Relaxed structures from a DFT study of a Ga vacancy near the interface of pseudomorphic Al0.5Ga0.5N on GaN(0001)

They can include metastable forms and reference structures, such as a clean host or a free molecule. Learned potentials proposed many of the starting structures, and made any amorphous part.

A periodic cell (Al40Ga119N160, charge +2, net moment 1 μB), relaxed in r2SCAN:
319
Lattice="12.7344 0 0 0 11.0283 0 0 0 25.6158" pbc="T T T"
N 3.222 1.852 0.601
N 4.796 10.172 0.568
N 0.031 1.855 0.723
N 6.397 1.866 0.719
N 9.58 1.856 0.692
N 1.61 4.612 0.685
N 4.796 4.621 0.739
N 7.983 4.618 0.695
N 11.167 4.612 0.73
N 0.017 7.368 0.679
N 3.205 7.38 0.713
N 6.38 7.376 0.671
N 9.573 7.37 0.728
N 1.611 10.132 0.712
N 7.985 10.127 0.728
N 11.162 10.124 0.679
Ga 1.633 0.943 1.337
Ga 4.798 0.94 1.324
Ga 3.2 3.686 1.335
Ga 1.608 6.456 1.348
Ga 0.012 9.202 1.347
Ga 3.227 9.231 1.318
Ga 6.369 9.221 1.31
Ga 7.994 0.935 1.36
Ga 11.162 0.926 1.355
Ga 0.023 3.698 1.368
Ga 6.399 3.708 1.369
Ga 9.568 3.692 1.359
Ga 4.798 6.469 1.361
Ga 7.97 6.458 1.351
Ga 11.166 6.453 1.363
Ga 9.577 9.207 1.362
N 1.617 0.938 3.283
N 4.788 0.935 3.272
N 7.976 0.936 3.303
N 11.161 0.932 3.3
N 0.018 3.691 3.307
N 3.197 3.683 3.283
N 6.384 3.693 3.307
N 9.565 3.69 3.306
N 1.607 6.448 3.295
N 11.16 6.448 3.308
N 4.79 6.451 3.302
N 7.969 6.451 3.3
N 0.017 9.204 3.294
N 3.209 9.214 3.271
N 6.371 9.211 3.269
N 9.568 9.206 3.306
Ga 0.02 1.85 3.938
Ga 3.203 1.852 3.939
Ga 6.381 1.852 3.936
Ga 9.568 1.852 3.946
Ga 1.61 4.609 3.94
Ga 4.787 4.61 3.936
Ga 7.974 4.614 3.947
Ga 11.157 4.609 3.946
Ga 0.016 7.367 3.944
Ga 3.198 7.375 3.931
Ga 6.38 7.375 3.935
Ga 9.564 7.366 3.942
Ga 1.613 10.125 3.925
Ga 4.791 10.128 3.934
Ga 7.968 10.121 3.931
Ga 11.159 10.122 3.946
N 0.013 1.846 5.89
N 3.194 1.847 5.889
N 6.373 1.847 5.888
N 9.56 1.846 5.896
N 1.603 4.604 5.891
N 4.782 4.605 5.889
N 7.966 4.605 5.896
N 11.153 4.603 5.896
N 0.01 7.362 5.894
N 3.192 7.367 5.885
N 6.374 7.366 5.888
N 9.559 7.361 5.893
N 1.603 10.12 5.881
N 4.783 10.122 5.885
N 7.965 10.118 5.885
N 11.153 10.119 5.895
Ga 1.602 0.927 6.529
Ga 4.784 0.928 6.53
Ga 7.965 0.927 6.527
Ga 11.153 0.928 6.53
Ga 0.01 3.684 6.531
Ga 3.192 3.685 6.53
Ga 6.373 3.685 6.529
Ga 9.559 3.685 6.53
Ga 1.602 6.442 6.527
Ga 4.782 6.444 6.524
Ga 7.965 6.444 6.527
Ga 11.15 6.442 6.53
Ga 0.012 9.201 6.527
Ga 3.192 9.202 6.527
Ga 6.373 9.201 6.527
Ga 9.557 9.199 6.526
N 1.595 0.923 8.488
N 4.776 0.924 8.486
N 7.959 0.923 8.485
N 11.146 0.924 8.485
N 0.003 3.678 8.49
N 3.186 3.678 8.486
N 6.367 3.679 8.488
N 9.552 3.68 8.484
N 1.595 6.435 8.483
N 4.776 6.435 8.483
N 7.96 6.438 8.482
N 11.144 6.437 8.486
N 0.004 9.196 8.483
N 3.185 9.196 8.486
N 6.367 9.196 8.482
N 9.552 9.194 8.483
Ga 0.002 1.839 9.123
Ga 3.186 1.842 9.122
Ga 6.366 1.84 9.12
Ga 9.553 1.842 9.114
Ga 1.596 4.598 9.119
Ga 4.774 4.597 9.12
Ga 7.961 4.599 9.113
Ga 11.142 4.598 9.117
Ga 0.003 7.356 9.112
Ga 3.184 7.355 9.114
Ga 6.369 7.356 9.113
Ga 9.55 7.355 9.116
Ga 1.592 10.114 9.122
Ga 4.778 10.115 9.118
Ga 7.959 10.112 9.115
Ga 11.144 10.113 9.113
N 3.18 1.837 11.086
N 6.356 1.833 11.086
N 9.547 1.838 11.072
N 12.73 1.832 11.089
N 1.593 4.591 11.082
N 4.765 4.589 11.086
N 7.957 4.594 11.072
N 11.134 4.591 11.079
N 3.177 7.349 11.075
N 9.543 7.349 11.077
N 6.365 7.351 11.071
N 12.731 7.351 11.07
N 1.584 10.111 11.087
N 4.773 10.113 11.081
N 7.952 10.106 11.075
N 11.137 10.108 11.072
Ga 1.59 0.92 11.716
Ga 4.765 0.918 11.723
Ga 7.956 0.916 11.697
Ga 11.13 0.914 11.709
Ga 3.177 3.669 11.725
Ga 6.366 3.676 11.698
Ga 9.542 3.671 11.712
Ga 12.727 3.675 11.698
Ga 1.584 6.432 11.706
Ga 4.772 6.433 11.696
Ga 7.952 6.428 11.71
Ga 11.137 6.431 11.697
Ga 3.179 9.187 11.695
Ga 6.364 9.186 11.707
Ga 9.545 9.188 11.699
Ga 12.723 9.186 11.706
N 1.617 0.935 13.695
N 4.727 0.898 13.715
N 7.979 0.929 13.656
N 11.093 0.893 13.684
N 3.145 3.644 13.72
N 9.506 3.648 13.688
N 0.016 3.688 13.659
N 6.392 3.688 13.659
N 1.548 6.409 13.678
N 4.799 6.446 13.656
N 7.919 6.404 13.683
N 11.16 6.443 13.657
N 3.203 9.197 13.654
N 6.331 9.165 13.678
N 9.568 9.202 13.659
N 12.686 9.164 13.679
Al 1.57 4.594 14.246
Al 4.768 10.088 14.243
Al 3.173 1.829 14.3
Ga 6.369 1.836 14.259
Al 9.533 1.829 14.263
Ga 12.706 1.836 14.257
Ga 4.782 4.596 14.259
Al 7.949 4.587 14.263
Ga 11.125 4.59 14.265
Ga 3.174 7.341 14.26
Al 6.362 7.345 14.252
Ga 9.539 7.346 14.266
Al 12.719 7.343 14.25
Ga 1.577 10.087 14.253
Ga 7.95 10.106 14.271
Al 11.126 10.101 14.255
N 4.732 10.054 16.141
N 6.393 1.848 16.23
N 9.487 1.806 16.172
N 12.721 1.847 16.228
N 1.528 4.575 16.151
N 4.811 4.612 16.236
N 7.906 4.558 16.17
N 11.151 4.599 16.233
N 6.328 7.32 16.151
N 12.68 7.317 16.153
N 3.199 7.351 16.226
N 9.562 7.359 16.232
N 1.595 10.095 16.219
N 7.973 10.127 16.241
N 11.088 10.079 16.159
N 3.134 1.804 16.297
Ga 4.834 0.843 16.748
Al 1.504 0.867 16.739
Ga 3.164 3.749 16.735
Al 7.94 0.913 16.82
Ga 11.093 0.898 16.796
Al 6.364 3.658 16.813
Ga 9.525 3.66 16.802
Al 12.709 3.669 16.787
Ga 1.563 6.432 16.791
Al 4.776 6.441 16.788
Ga 7.939 6.414 16.797
Al 11.123 6.421 16.787
Al 3.17 9.171 16.78
Ga 6.359 9.162 16.798
Al 9.532 9.18 16.793
Ga 12.693 9.162 16.787
N 1.568 0.908 18.671
N 4.725 0.856 18.745
N 7.92 0.942 18.744
Al 3.166 1.815 18.689
N 6.375 3.649 18.734
N 0.019 3.677 18.691
N 4.798 6.447 18.688
N 11.158 6.433 18.686
N 3.187 9.192 18.667
N 6.326 9.155 18.744
N 9.561 9.198 18.692
N 11.068 0.888 18.769
N 9.5 3.64 18.769
N 3.145 3.658 18.751
N 1.544 6.391 18.758
N 7.912 6.388 18.76
N 12.675 9.152 18.754
Al 9.497 1.825 19.34
Ga 12.695 1.831 19.302
Al 1.569 4.574 19.308
Ga 4.784 4.607 19.312
Al 7.941 4.573 19.337
Ga 11.126 4.586 19.325
Ga 3.175 7.348 19.325
Al 6.36 7.343 19.327
Ga 9.539 7.34 19.323
Al 12.709 7.325 19.308
Ga 1.579 10.072 19.295
Ga 7.939 10.095 19.337
Al 11.11 10.087 19.32
Ga 6.276 1.802 19.406
Al 4.747 10.059 19.378
N 9.44 1.807 21.237
N 1.565 4.522 21.212
N 7.916 4.544 21.23
N 6.366 7.304 21.213
N 12.682 7.295 21.206
N 4.729 9.913 21.181
N 11.092 10.074 21.218
N 12.73 1.836 21.276
N 4.827 4.65 21.28
N 11.173 4.586 21.293
N 3.181 7.33 21.289
N 9.583 7.352 21.288
N 1.593 10.083 21.261
N 7.986 10.118 21.298
N 6.221 1.816 21.529
Al 3.212 9.185 21.833
Ga 6.329 9.191 21.826
Al 7.924 0.866 21.931
Ga 11.044 0.89 21.864
Al 6.366 3.733 21.924
Ga 9.533 3.661 21.88
Al 12.728 3.66 21.874
Ga 1.563 6.443 21.866
Ga 7.957 6.42 21.867
Al 11.132 6.411 21.865
Al 4.8 6.502 21.854
Ga 12.678 9.123 21.855
Al 9.538 9.172 21.865
Al 1.27 0.706 21.958
Ga 3.218 3.967 21.957
N 4.909 1.508 22.147
N 4.889 1.088 23.547
N 1.669 0.958 23.717
N 4.827 6.481 23.747
N 3.232 9.236 23.731
N 8.044 0.945 23.795
N 11.139 0.909 23.814
N 0.053 3.706 23.757
N 3.165 3.706 23.818
N 9.535 3.666 23.832
N 6.437 3.761 23.79
N 1.566 6.426 23.816
N 7.949 6.433 23.823
N 11.194 6.46 23.755
N 6.372 9.183 23.796
N 9.61 9.22 23.755
N 12.718 9.182 23.808
Al 3.218 1.885 24.326
Al 4.82 10.13 24.258
Ga 0.01 1.873 24.415
Ga 6.484 1.916 24.417
Al 9.586 1.852 24.424
Al 1.576 4.625 24.426
Al 7.997 4.635 24.426
Ga 11.158 4.614 24.405
Ga 4.829 4.653 24.436
Al 0.004 7.359 24.408
Ga 3.207 7.378 24.388
Al 6.389 7.376 24.395
Ga 9.575 7.37 24.4
Ga 1.627 10.091 24.404
Ga 7.991 10.109 24.406
Al 11.154 10.113 24.407

A periodic cell (Al40Ga119N160, charge +2, net moment 1 μB), relaxed in r2SCAN:
319
Lattice="12.7344 0 0 0 11.0283 0 0 0 25.6158" pbc="T T T"
N 0.004 1.839 0.722
N 3.172 1.846 0.67
N 6.375 1.848 0.716
N 9.553 1.84 0.677
N 1.591 4.598 0.683
N 4.776 4.602 0.732
N 7.96 4.601 0.679
N 11.146 4.596 0.724
N 12.731 7.348 0.687
N 3.181 7.357 0.724
N 6.363 7.355 0.688
N 9.552 7.357 0.729
N 1.588 10.11 0.731
N 4.771 10.101 0.673
N 7.958 10.114 0.735
N 11.136 10.111 0.687
Ga 4.774 0.923 1.331
Ga 9.546 3.674 1.348
Ga 1.592 0.924 1.366
Ga 7.967 0.933 1.362
Ga 11.135 0.919 1.352
Ga 0.002 3.679 1.364
Ga 3.177 3.679 1.356
Ga 6.38 3.682 1.362
Ga 1.582 6.434 1.358
Ga 4.776 6.443 1.371
Ga 7.958 6.431 1.355
Ga 11.144 6.433 1.365
Ga 3.184 9.195 1.368
Ga 6.362 9.191 1.359
Ga 9.556 9.193 1.37
Ga 12.719 9.184 1.356
N 1.594 0.922 3.305
N 4.772 0.921 3.284
N 7.961 0.924 3.305
N 11.141 0.921 3.299
N 0.002 3.679 3.305
N 3.182 3.678 3.298
N 6.369 3.681 3.304
N 9.549 3.678 3.297
N 1.59 6.435 3.301
N 4.775 6.438 3.309
N 7.956 6.436 3.301
N 11.143 6.436 3.308
N 3.184 9.194 3.306
N 6.363 9.193 3.3
N 9.551 9.194 3.31
N 12.731 9.191 3.301
Ga 3.186 1.84 3.945
Ga 6.364 1.84 3.939
Ga 9.552 1.843 3.946
Ga 12.733 1.841 3.945
Ga 1.592 4.598 3.949
Ga 4.775 4.597 3.945
Ga 7.961 4.598 3.947
Ga 11.141 4.596 3.944
Ga 3.181 7.355 3.948
Ga 6.368 7.356 3.949
Ga 9.55 7.354 3.946
Ga 12.733 7.354 3.949
Ga 1.589 10.111 3.945
Ga 4.774 10.116 3.945
Ga 7.958 10.114 3.945
Ga 11.142 10.114 3.949
N 0.001 1.841 5.894
N 3.185 1.841 5.893
N 6.365 1.841 5.89
N 9.551 1.841 5.895
N 1.593 4.598 5.896
N 4.775 4.598 5.893
N 7.959 4.598 5.895
N 11.143 4.598 5.893
N 0 7.355 5.897
N 3.183 7.356 5.896
N 6.367 7.356 5.896
N 9.55 7.355 5.895
N 1.591 10.112 5.894
N 4.774 10.114 5.893
N 7.958 10.113 5.894
N 11.143 10.112 5.896
Ga 1.592 0.922 6.532
Ga 4.776 0.923 6.532
Ga 7.958 0.923 6.53
Ga 11.143 0.922 6.532
Ga -0.001 3.679 6.532
Ga 3.184 3.679 6.532
Ga 6.367 3.679 6.531
Ga 9.551 3.68 6.531
Ga 1.592 6.436 6.534
Ga 4.775 6.436 6.533
Ga 7.959 6.437 6.532
Ga 11.142 6.435 6.533
Ga 0 9.193 6.533
Ga 3.183 9.194 6.534
Ga 6.366 9.194 6.532
Ga 9.55 9.193 6.532
N 1.592 0.922 8.487
N 4.776 0.923 8.485
N 7.959 0.923 8.485
N 11.144 0.922 8.483
N 0 3.679 8.487
N 3.184 3.679 8.485
N 6.367 3.68 8.486
N 9.552 3.68 8.483
N 1.592 6.436 8.486
N 4.774 6.437 8.487
N 7.959 6.438 8.484
N 11.142 6.436 8.487
N 0 9.193 8.485
N 3.183 9.193 8.488
N 6.366 9.194 8.484
N 9.55 9.193 8.486
Ga -0.001 1.841 9.118
Ga 3.185 1.842 9.117
Ga 6.367 1.841 9.118
Ga 9.553 1.843 9.113
Ga 1.593 4.599 9.117
Ga 4.774 4.599 9.118
Ga 7.961 4.6 9.114
Ga 11.142 4.597 9.119
Ga 0.001 7.355 9.117
Ga 3.182 7.354 9.12
Ga 6.368 7.356 9.116
Ga 9.55 7.355 9.118
Ga 1.59 10.112 9.119
Ga 4.776 10.113 9.117
Ga 7.958 10.112 9.116
Ga 11.143 10.113 9.116
N -0.001 1.841 11.078
N 3.187 1.843 11.075
N 6.367 1.842 11.079
N 9.556 1.844 11.068
N 1.595 4.599 11.074
N 4.772 4.6 11.077
N 7.964 4.602 11.069
N 11.143 4.596 11.078
N 0.003 7.355 11.074
N 3.181 7.353 11.081
N 6.369 7.357 11.073
N 9.549 7.354 11.078
N 1.589 10.111 11.079
N 4.777 10.114 11.075
N 7.957 10.11 11.074
N 11.145 10.114 11.072
Ga 1.593 0.923 11.697
Ga 4.775 0.922 11.707
Ga 7.966 0.922 11.69
Ga 11.142 0.922 11.707
Ga 0.003 3.68 11.701
Ga 3.183 3.68 11.709
Ga 6.37 3.686 11.692
Ga 9.55 3.679 11.707
Ga 1.59 6.434 11.711
Ga 4.777 6.438 11.701
Ga 7.957 6.437 11.709
Ga 11.143 6.436 11.699
Ga 3.184 9.194 11.697
Ga 6.367 9.192 11.707
Ga 9.552 9.194 11.697
Ga 12.73 9.191 11.708
N 8.002 0.938 13.645
N 6.402 3.711 13.648
N 1.624 0.939 13.657
N 4.749 0.907 13.684
N 11.116 0.905 13.678
N 0.036 3.698 13.662
N 3.155 3.664 13.683
N 9.521 3.663 13.678
N 1.562 6.416 13.686
N 7.928 6.423 13.681
N 4.808 6.457 13.665
N 11.173 6.452 13.657
N 3.212 9.21 13.658
N 6.337 9.176 13.68
N 9.581 9.212 13.656
N 12.7 9.172 13.681
Al 3.182 1.845 14.242
Al 9.557 1.843 14.248
Ga 6.389 1.854 14.232
Al 7.965 4.604 14.249
Al 4.776 10.109 14.241
Al 11.14 10.114 14.248
Ga 0.002 1.842 14.262
Al 1.595 4.597 14.258
Ga 4.779 4.6 14.263
Ga 11.145 4.597 14.264
Ga 3.184 7.355 14.263
Al 6.37 7.359 14.255
Ga 9.553 7.357 14.261
Al 12.733 7.351 14.25
Ga 1.588 10.111 14.255
Ga 7.96 10.116 14.258
N 9.529 1.825 16.148
N 4.738 10.091 16.15
N 11.102 10.095 16.149
N 3.148 1.824 16.151
N 0.035 1.855 16.235
N 6.433 1.882 16.184
N 1.568 4.575 16.171
N 4.804 4.617 16.24
N 7.935 4.589 16.151
N 11.178 4.61 16.231
N 6.334 7.344 16.167
N 12.7 7.325 16.153
N 3.21 7.375 16.238
N 9.581 7.373 16.228
N 1.61 10.123 16.227
N 7.982 10.132 16.232
Ga 4.816 0.946 16.685
Al 1.593 0.913 16.767
Al 7.974 0.935 16.777
Ga 11.136 0.917 16.786
Al 0.004 3.677 16.788
Ga 3.183 3.672 16.783
Al 6.386 3.689 16.779
Ga 9.546 3.674 16.787
Ga 1.582 6.432 16.788
Al 4.778 6.443 16.785
Ga 7.957 6.435 16.788
Al 11.141 6.431 16.781
Al 3.175 9.198 16.766
Ga 6.358 9.197 16.777
Al 9.55 9.194 16.778
Ga 12.708 9.178 16.769
N 4.83 0.955 18.61
N 1.64 0.915 18.693
N 8.014 0.947 18.672
N 0.046 3.692 18.694
N 6.412 3.721 18.674
N 11.165 6.441 18.682
N 4.805 6.468 18.694
N 12.665 9.146 18.734
N 3.199 9.232 18.693
N 9.569 9.211 18.68
N 11.126 0.901 18.756
N 3.17 3.619 18.81
N 9.52 3.661 18.756
N 1.566 6.41 18.766
N 7.918 6.435 18.759
N 6.299 9.212 18.798
Al 3.264 1.765 19.155
Al 4.748 10.22 19.151
Ga 0.017 1.84 19.311
Al 9.556 1.839 19.32
Al 1.597 4.581 19.306
Ga 4.808 4.605 19.299
Al 7.96 4.604 19.317
Ga 11.147 4.591 19.319
Al 12.71 7.329 19.305
Ga 3.19 7.368 19.306
Al 6.359 7.374 19.3
Ga 9.555 7.36 19.314
Ga 1.526 10.075 19.301
Ga 7.968 10.14 19.293
Al 11.12 10.106 19.305
Ga 6.409 1.868 19.363
N 3.296 0.797 20.943
N 3.932 10.726 20.94
N 9.551 1.811 21.216
N 1.569 4.577 21.216
N 7.936 4.601 21.215
N 12.661 7.286 21.204
N 6.338 7.368 21.21
N 11.073 10.094 21.202
N 0.091 1.84 21.281
N 6.511 1.935 21.255
N 11.185 4.586 21.288
N 4.835 4.674 21.28
N 3.219 7.424 21.285
N 9.584 7.377 21.29
N 1.417 10.007 21.282
N 8.012 10.149 21.273
Al 1.489 0.742 21.891
Ga 11.136 0.911 21.857
Al 7.949 0.967 21.856
Al 0.008 3.657 21.869
Al 6.394 3.659 21.858
Ga 9.542 3.656 21.852
Ga 7.991 6.399 21.868
Al 11.127 6.397 21.863
Ga 1.546 6.474 21.86
Al 4.794 6.51 21.872
Ga 12.595 9.111 21.88
Al 2.978 9.199 21.892
Al 9.58 9.196 21.863
Ga 3.208 4.045 21.971
Ga 6.678 9.051 21.975
N 1.631 0.927 23.739
N 3.208 9.219 23.74
N 8.011 0.945 23.754
N 11.119 0.896 23.814
N 0.039 3.693 23.755
N 3.149 3.667 23.809
N 6.411 3.718 23.755
N 9.517 3.658 23.812
N 1.553 6.416 23.809
N 7.92 6.425 23.818
N 11.17 6.448 23.755
N 4.806 6.463 23.756
N 6.332 9.172 23.815
N 9.576 9.215 23.754
N 12.675 9.155 23.834
N 4.752 0.909 24.007
Al 3.156 1.843 24.398
Al 9.558 1.843 24.4
Ga 12.731 1.843 24.401
Ga 6.4 1.861 24.366
Al 1.556 4.604 24.424
Ga 4.823 4.607 24.425
Al 7.967 4.597 24.405
Ga 11.14 4.595 24.398
Al 6.363 7.329 24.431
Al 12.713 7.342 24.419
Ga 3.182 7.352 24.407
Ga 9.557 7.359 24.405
Ga 1.57 10.101 24.422
Al 4.761 10.09 24.402
Al 11.13 10.11 24.418
Ga 7.991 10.152 24.427

A periodic cell (Al40Ga119N160, charge +1), relaxed in r2SCAN:
319
Lattice="12.7344 0 0 0 11.0283 0 0 0 25.6158" pbc="T T T"
N 0.001 1.838 0.729
N 3.179 1.838 0.676
N 6.375 1.841 0.724
N 9.554 1.837 0.684
N 1.59 4.593 0.682
N 4.779 4.598 0.729
N 7.963 4.595 0.683
N 11.147 4.595 0.727
N 3.185 7.349 0.73
N 6.368 7.348 0.684
N 12.732 7.35 0.684
N 9.555 7.352 0.73
N 1.591 10.107 0.732
N 4.774 10.1 0.682
N 7.964 10.108 0.733
N 11.142 10.107 0.685
Ga 1.593 0.918 1.345
Ga 4.772 0.914 1.319
Ga 7.971 0.92 1.345
Ga 11.139 0.913 1.34
Ga 3.18 3.678 1.332
Ga 6.377 3.684 1.344
Ga 9.549 3.673 1.338
Ga 1.585 6.428 1.339
Ga 7.957 6.43 1.339
Ga 3.184 9.188 1.347
Ga 6.367 9.183 1.336
Ga 12.726 9.183 1.341
Ga 0.006 3.678 1.35
Ga 4.782 6.438 1.351
Ga 11.149 6.433 1.351
Ga 9.56 9.19 1.353
N 1.595 0.92 3.3
N 4.774 0.917 3.285
N 7.96 0.92 3.301
N 11.141 0.917 3.297
N 0.002 3.677 3.304
N 3.182 3.673 3.292
N 6.37 3.675 3.299
N 9.55 3.675 3.296
N 1.59 6.431 3.297
N 4.777 6.433 3.304
N 7.957 6.431 3.297
N 11.145 6.433 3.305
N 3.186 9.191 3.301
N 6.364 9.189 3.295
N 9.553 9.19 3.306
N 12.732 9.188 3.298
Ga 3.186 1.837 3.933
Ga 6.364 1.836 3.93
Ga 9.552 1.839 3.936
Ga 12.733 1.838 3.933
Ga 1.591 4.595 3.936
Ga 4.774 4.593 3.93
Ga 7.961 4.595 3.936
Ga 11.142 4.595 3.935
Ga 3.182 7.35 3.933
Ga 0 7.351 3.938
Ga 6.368 7.351 3.937
Ga 9.55 7.35 3.935
Ga 1.59 10.108 3.932
Ga 4.776 10.111 3.934
Ga 7.958 10.108 3.932
Ga 11.143 10.109 3.939
N 0.001 1.837 5.888
N 3.185 1.837 5.888
N 6.367 1.837 5.886
N 9.551 1.837 5.89
N 1.593 4.594 5.889
N 4.776 4.594 5.886
N 7.959 4.594 5.889
N 11.143 4.594 5.889
N 0.001 7.352 5.892
N 3.184 7.352 5.888
N 6.368 7.353 5.89
N 9.551 7.351 5.89
N 1.592 10.109 5.887
N 4.776 10.11 5.888
N 7.958 10.109 5.888
N 11.143 10.109 5.892
Ga 1.593 0.918 6.527
Ga 4.777 0.919 6.527
Ga 7.959 0.919 6.527
Ga 11.143 0.918 6.527
Ga 0.001 3.675 6.527
Ga 3.185 3.675 6.526
Ga 6.368 3.675 6.526
Ga 9.552 3.676 6.527
Ga 1.593 6.432 6.527
Ga 4.776 6.432 6.526
Ga 7.96 6.433 6.527
Ga 11.143 6.432 6.528
Ga 0.001 9.189 6.527
Ga 3.184 9.19 6.527
Ga 6.367 9.19 6.527
Ga 9.551 9.189 6.527
N 1.591 0.919 8.481
N 4.775 0.919 8.479
N 7.957 0.919 8.481
N 11.142 0.919 8.479
N -0.001 3.676 8.481
N 3.183 3.676 8.478
N 6.366 3.676 8.481
N 9.55 3.676 8.479
N 1.591 6.433 8.479
N 4.774 6.433 8.48
N 7.958 6.433 8.479
N 11.141 6.433 8.482
N 0 9.191 8.479
N 3.182 9.19 8.481
N 6.366 9.191 8.479
N 9.549 9.19 8.482
Ga 3.183 1.839 9.117
Ga 6.364 1.838 9.12
Ga 9.55 1.839 9.117
Ga 12.732 1.838 9.12
Ga 1.592 4.596 9.117
Ga 4.773 4.594 9.12
Ga 7.959 4.596 9.117
Ga 11.14 4.595 9.12
Ga 0 7.353 9.117
Ga 3.181 7.352 9.119
Ga 6.367 7.353 9.117
Ga 9.548 7.352 9.12
Ga 1.589 10.109 9.12
Ga 4.775 10.11 9.117
Ga 7.956 10.109 9.12
Ga 11.142 10.11 9.117
N 3.184 1.84 11.069
N 6.363 1.837 11.074
N 9.551 1.84 11.069
N 12.73 1.837 11.074
N 1.593 4.597 11.069
N 4.771 4.594 11.074
N 7.96 4.597 11.069
N 11.139 4.594 11.074
N 0.001 7.354 11.069
N 3.18 7.352 11.074
N 6.368 7.354 11.069
N 9.547 7.351 11.075
N 1.588 10.108 11.075
N 4.776 10.111 11.069
N 7.955 10.108 11.075
N 11.143 10.111 11.069
Ga 1.592 0.921 11.705
Ga 4.772 0.919 11.715
Ga 7.959 0.921 11.705
Ga 11.139 0.918 11.715
Ga 0 3.677 11.705
Ga 3.18 3.676 11.716
Ga 6.367 3.678 11.705
Ga 9.547 3.676 11.716
Ga 1.588 6.433 11.716
Ga 4.775 6.435 11.704
Ga 7.955 6.433 11.716
Ga 11.142 6.434 11.705
Ga 3.184 9.191 11.705
Ga 6.363 9.19 11.716
Ga 9.55 9.191 11.705
Ga 12.73 9.189 11.715
N 1.622 0.939 13.656
N 4.742 0.903 13.679
N 7.988 0.939 13.656
N 11.109 0.902 13.679
N 0.029 3.696 13.655
N 3.151 3.659 13.68
N 6.397 3.696 13.656
N 9.518 3.659 13.68
N 1.559 6.417 13.679
N 7.926 6.417 13.68
N 4.805 6.454 13.655
N 11.172 6.452 13.656
N 3.214 9.21 13.656
N 6.333 9.174 13.68
N 9.58 9.21 13.656
N 12.7 9.173 13.678
Al 3.183 1.839 14.262
Ga 6.365 1.841 14.275
Al 9.549 1.84 14.262
Ga 12.733 1.84 14.273
Al 1.59 4.597 14.262
Ga 4.775 4.598 14.273
Al 7.957 4.597 14.263
Ga 11.142 4.597 14.276
Ga 3.183 7.354 14.274
Al 6.365 7.354 14.262
Ga 9.55 7.354 14.275
Al 12.732 7.353 14.263
Ga 1.59 10.11 14.271
Al 4.773 10.113 14.263
Ga 7.958 10.112 14.273
Al 11.141 10.11 14.262
N 3.15 1.82 16.159
N 9.515 1.821 16.158
N 0.026 1.857 16.231
N 6.393 1.858 16.233
N 1.556 4.578 16.157
N 4.804 4.617 16.23
N 7.924 4.579 16.158
N 11.17 4.613 16.234
N 6.332 7.336 16.158
N 12.699 7.334 16.158
N 3.211 7.371 16.232
N 9.578 7.371 16.233
N 1.617 10.126 16.227
N 4.74 10.095 16.16
N 7.987 10.128 16.23
N 11.107 10.091 16.157
Al 1.592 0.92 16.79
Ga 4.767 0.919 16.808
Al 7.959 0.923 16.795
Ga 11.131 0.915 16.8
Al 0.003 3.679 16.797
Ga 3.175 3.676 16.796
Al 6.369 3.681 16.797
Ga 9.54 3.673 16.802
Ga 1.582 6.43 16.802
Al 4.777 6.44 16.799
Ga 7.948 6.431 16.802
Al 11.145 6.436 16.797
Al 3.183 9.196 16.793
Ga 6.357 9.19 16.799
Al 9.553 9.194 16.797
Ga 12.723 9.186 16.801
N 1.619 0.933 18.681
N 7.992 0.936 18.686
N 0.035 3.695 18.694
N 6.398 3.705 18.689
N 4.808 6.462 18.696
N 11.175 6.452 18.693
N 3.21 9.215 18.686
N 9.583 9.211 18.693
N 4.742 0.908 18.779
N 11.106 0.901 18.761
N 3.155 3.667 18.752
N 9.516 3.659 18.764
N 1.558 6.416 18.763
N 7.924 6.42 18.763
N 6.336 9.179 18.757
N 12.697 9.171 18.763
Ga 0.007 1.839 19.325
Al 3.171 1.84 19.328
Al 9.539 1.837 19.325
Al 1.59 4.591 19.326
Ga 4.784 4.605 19.328
Al 7.952 4.596 19.33
Ga 11.15 4.598 19.33
Al 12.727 7.348 19.328
Ga 3.188 7.363 19.331
Al 6.36 7.36 19.331
Ga 9.557 7.358 19.329
Ga 1.594 10.114 19.328
Al 4.765 10.115 19.335
Ga 7.965 10.117 19.329
Al 11.135 10.107 19.328
Ga 6.368 1.844 19.354
N 9.534 1.822 21.224
N 2.946 1.927 21.176
N 6.616 1.979 21.243
N 1.554 4.584 21.225
N 7.946 4.607 21.227
N 6.341 7.331 21.229
N 12.693 7.328 21.225
N 4.731 9.883 21.186
N 11.104 10.086 21.225
N 0.008 1.854 21.291
N 4.812 4.625 21.296
N 11.178 4.613 21.296
N 3.2 7.355 21.297
N 9.59 7.374 21.294
N 1.608 10.119 21.296
N 7.999 10.123 21.298
Al 1.575 0.899 21.88
Al 7.982 0.902 21.88
Ga 11.135 0.898 21.872
Al 0.006 3.676 21.863
Ga 3.195 3.68 21.872
Al 6.382 3.712 21.874
Ga 9.546 3.675 21.863
Ga 1.572 6.431 21.869
Al 4.779 6.448 21.865
Ga 7.964 6.445 21.87
Al 11.146 6.433 21.865
Al 3.159 9.186 21.881
Ga 6.368 9.202 21.875
Al 9.559 9.189 21.866
Ga 12.716 9.178 21.864
N 1.614 0.932 23.768
N 8.007 0.933 23.772
N 11.108 0.894 23.828
N 0.037 3.694 23.76
N 3.149 3.669 23.827
N 6.408 3.71 23.768
N 9.519 3.654 23.824
N 1.552 6.414 23.827
N 7.93 6.416 23.828
N 4.811 6.457 23.763
N 11.178 6.452 23.762
N 3.206 9.202 23.771
N 6.343 9.162 23.831
N 9.588 9.209 23.764
N 12.696 9.167 23.826
N 4.751 0.9 24.004
Ga -0.001 1.841 24.393
Al 3.164 1.847 24.368
Ga 6.383 1.847 24.352
Al 9.554 1.837 24.402
Al 1.585 4.596 24.398
Ga 4.782 4.602 24.392
Al 7.965 4.598 24.4
Ga 11.149 4.597 24.389
Ga 3.185 7.348 24.393
Al 6.369 7.345 24.401
Al 12.728 7.349 24.401
Ga 9.56 7.355 24.393
Ga 1.59 10.107 24.396
Al 4.772 10.085 24.373
Ga 7.968 10.107 24.397
Al 11.139 10.104 24.402
